Calculations on TaNbC2 in P-3m1 (at 16 GPa) with DFT (LDA) (remark: doubtful) yield a density of electronic states g(E) within roughly 0.2 eV on either side of the Fermi level of 0.461 states/eV per atom.
With HSE06+D3(BJ), we obtain for W2NbS3Te2Se in Cm, No. 8 a density of electronic states g(E) within roughly 0.2 eV on either side of the Fermi level of 0.255 states/eV per atom.
With DFT-r2SCAN, we obtain for Ti5C2N3 in Immm, No. 71 (+3% (001) biaxial strain, out-of-plane dimension fixed) a density of electronic states g(E) within roughly 0.2 eV on either side of the Fermi level of 0.364 states/eV per atom, a strain energy of 35.74 meV/atom and a direction-averaged in-plane stress σ_ip (positive for tension) of 18.41 GPa.
With vdW-DF2, we obtain for TiFe2Si3 in Cmmm a density of electronic states g(E) within roughly 0.2 eV on either side of the Fermi level of 0.638 states/eV per atom.
Calculations on Mn2VSi in P4/mmm, No. 123 (+3% (001) biaxial strain, out-of-plane dimension fixed) with DFT-r2SCAN (remark: doubtful) yield a density of electronic states g(E) within roughly 0.2 eV on either side of the Fermi level of 0.598 states/eV per atom, a Fermi velocity averaged over the Fermi surface of 3.384 10⁵ m/s, an electron spin polarization in an energy window around E_F of -22.51 % and a largest local spin magnetic moment μ_spin of 2.828 Bohr magnetons.
With DFT-r2SCAN, we obtain for zinc-blende cobalt mononitride ((110) biaxial strain, ε = +2%) a density of electronic states g(E) within roughly 0.2 eV on either side of the Fermi level of 0.722 states/eV per atom, a Fermi velocity averaged over the Fermi surface of 4.900 10⁵ m/s, a strain energy of 6.533 meV/atom and a direction-averaged in-plane stress σ_ip (positive for tension) of 5.800 GPa.
With DFT (LDA), we obtain for PdNiInSn in P4mm (on the lattice of PdNiInBi) a density of electronic states g(E) within roughly 0.2 eV on either side of the Fermi level of 0.426 states/eV per atom and a Fermi velocity averaged over the Fermi surface of 6.381 10⁵ m/s.
Calculations on Ni5Zn in Cmmm, No. 65 (uniaxially strained by +3% along [100]) with DFT-PBEsol yield a density of electronic states g(E) within roughly 0.2 eV on either side of the Fermi level of 1.259 states/eV per atom, an electron spin polarization in an energy window around E_F of -60.39 %, a largest local spin magnetic moment μ_spin of 0.439 Bohr magnetons, a strain energy of 4.758 meV/atom and a uniaxial stress (tension positive) of 4.745 GPa.
Calculations on Sc5PdAl4 in P4/mmm with DFT-PBEsol (remark: doubtful) yield a density of electronic states g(E) within roughly 0.2 eV on either side of the Fermi level of 0.405 states/eV per atom.
With r²SCAN+SOC, we obtain for A15 PdV3 a density of electronic states g(E) within roughly 0.2 eV on either side of the Fermi level of 1.497 states/eV per atom.
Calculations on Ag5Zn3La2 in C2, No. 5 with DFT-PBEsol yield a density of electronic states g(E) within roughly 0.2 eV on either side of the Fermi level of 0.604 states/eV per atom.
Calculations on PbNi6Ti in P4/mmm, No. 123 (lattice fixed to that of TiNi6Ge) with DFT-HSE06 yield a density of electronic states g(E) within roughly 0.2 eV on either side of the Fermi level of 0.162 states/eV per atom, a G_Hill of 118.7 GPa, a Young's modulus E in the Hill approximation of 312.8 GPa, an elastic constant C11 of 404.1 GPa, an elastic constant C12 of 225.8 GPa and an elastic constant C13 of 230.9 GPa.